First-principles data

compound  space group  system  theory  remark  result
TiN(111) with NH adsorbed at 100% of the lattice positions that the next N atoms would occupy  -  surface Ti atom (bonded to 3 N, and to 2 F of the adsorbate; 1.0 Å above the adsorbate-free surface's top heavy atom) beside reacted XeF2 (split into Xe (with no bond to the surface) and 2 × F (on Ti)), at a coverage of 1.08/nm²  r2SCAN on r2SCAN+rVV10 geometries  an idealized termination; other products may be lower  net Bader charge of the titanium atom in the ground state 2.24 e; QTAIM charge of Ti in the presence of the core hole, including the hole's charge 1.92 e
bare TiSi$_2$ (001) substrate (C54 phase)  -  surface Ti atom (bonded to 8 Si, and to Br of the adsorbate; 0.1 Å above the adsorbate-free surface's top heavy atom; one of 2 alike) beside intact adsorbed TiBr4, at a coverage of 0.64/nm²  r2SCAN on r2SCAN+rVV10 geometries  the thin slab distorts; the surface is metastable, as it has a lower form; partly dissociated, with a bond stretched by over 18%  net Bader charge of the titanium atom in the ground state 1.31 e; QTAIM charge of Ti in the presence of the core hole, including the hole's charge 0.91 e
clean InP(110)  -  Ti atom (in Cl3Ti; bonded to 3 Cl, and to P of the surface) of the adsorbed product of the step TiCl4 → TiCl3* + Cl*, at a coverage of 0.68/nm²  r2SCAN on r2SCAN+rVV10 geometries  the product may have lower forms; less sure, as electrons probably drifted into a level that the hole pulls down  QTAIM charge of Ti in the presence of the core hole, including the hole's charge 1.50 e; ΔN$_{Bader}$ of the adsorbate (core-hole state minus ground state, overestimates charge transfer) 0.94
chlorinated rutile TiO2(110), with 2.6 terminal Cl and 2.6 bridging Cl per nm²  -  surface Ti atom (bonded to 5 O, and to O of the adsorbate; 2.7 Å below the adsorbate-free surface's top heavy atom; one of 2 alike) beside intact adsorbed RuO4, at a coverage of 0.87/nm²  r2SCAN on r2SCAN+rVV10 geometries  less sure, as electrons probably drifted into a level that the hole pulls down  QTAIM charge of Ti in the presence of the core hole, including the hole's charge 2.09 e
Ge(100)-(2×1), with one SH and one H on each dimer, and every SH on the same side of the row  -  Ti atom (in Cl3Ti; bonded to 3 Cl, and to S of the surface) of the adsorbed product of the step S-H* + TiCl4 → S-TiCl3* + HCl, coverage 0.78 per nm²  r2SCAN on r2SCAN+rVV10 geometries  the product may have lower forms; less sure, as electrons probably drifted into a level that the hole pulls down  QTAIM charge of Ti in the presence of the core hole, including the hole's charge 1.62 e; ΔN$_{Bader}$ of the adsorbate (core-hole state minus ground state, overestimates charge transfer) 0.80
cubic In$_2$O$_3$  -  Mg–Ti complex (MgIn–TiIn), charge 0, on the In site with 6 O at 2.18 Å and the In site with 6 O at 2.13 to 2.23 Å, atom: Ti with 6 O at 1.90 to 2.16 Å, part of the defect  r2SCAN  -  net Bader charge on Ti in the ground state 2.30 e
monoclinic HfO2(010) between TiN(001) electrodes  -  Ti atom (bonded to 5 N at 2.05 to 2.12 Å; 2.3 Å from the defect's centre; in the electrode's outer plane) at an O vacancy (2.2 Å into the monoclinic HfO2(010) from the electrode's outer plane) in a stack  r2SCAN  one small model of the interface; the stack has a lower, rebuilt form  ground-state net Bader charge on the titanium atom 1.77 e
o-phase Hf$_{0.5}$Zr$_{0.5}$O$_2$ MIM stack (TiN(111) electrodes, O excess of 5.6 atoms nm⁻²)  -  Ti atom (bonded to 1 O at 1.92 Å and 4 N at 2.00 to 2.29 Å; bonded to the added N; in the electrode's outer plane that the polarization points away from) at interstitial N (1.4 Å outside the electrode's outer plane that the polarization points away from) in a stack  r2SCAN  one small model of the interface; the oxide has a head-to-head domain wall; includes a wider rearrangement of the stack; atoms move off their sites  ground-state net Bader charge on the titanium atom 1.78 e
pristine monoclinic HfO$_2$(-111)  -  Ti atom (in I3Ti; bonded to 3 I, and to 2 O of the surface) of reacted TiI4 (split into I3Ti (on Hf and O) and I (on Hf)), at a coverage of 0.76/nm²  r2SCAN on r2SCAN+rVV10 geometries  other products may be lower; less sure, as electrons probably drifted into a level that the hole pulls down  QTAIM charge of Ti in the presence of the core hole, including the hole's charge 1.65 e; ΔN$_{Bader}$ of the adsorbate (core-hole state minus ground state, overestimates charge transfer) 0.55
(2×1)-reconstructed Si$_{0.5}$Ge$_{0.5}$(100) with each dimer atom capped by a single H  -  Ti atom (in C9H21O3Ti; bonded to 3 O, and to Si of the surface) of the adsorbed product of the step Si-H* + Ti(OiPr)4 → Si-Ti(OiPr)3* + iPrOH, at a coverage of 0.82/nm²  r2SCAN on r2SCAN+rVV10 geometries  one random arrangement of the alloy; the product may have lower forms; less sure, as electrons probably drifted into a level that the hole pulls down  QTAIM charge of Ti in the presence of the core hole, including the hole's charge 1.69 e; ΔN$_{Bader}$ of the adsorbate (core-hole state minus ground state, overestimates charge transfer) 0.65
4H-SiC  -  Ti–O complex (Ti$_{Si}$–O$_{i}$), 4H polytype, charge -2, on the Si site with 4 C at 1.88 to 1.89 Å, atom: Ti with 1 O at 1.90 Å and 4 C at 2.06 to 2.11 Å, part of the defect  r2SCAN  -  net Bader charge on Ti in the ground state 1.83 e
Ti atom dissolved interstitially in amorphous Al$_3$O$_3$N  -  total charge +3, sample mean over the set of cells  r2SCAN  a learned potential made the glass  Bader charge on the titanium (Ti) atom at the migration transition state 1.88 e; total magnetic moment at the transition state of migration 1 Bohr magnetons; d$_{min}$(Ti–X), X = any atom, migration saddle point 1.92 Å; distortion energy of the amorphous matrix at the saddle point for migration 6.50 eV
HfSiO4  I41/amd  N on O's site next to Ti on Hf's site, charge +1, atom: Ti with 7 O at 1.93 to 2.47 Å and 1 N at 2.16 Å, part of the defect  r2SCAN  -  net Bader charge on Ti in the ground state 2.32 e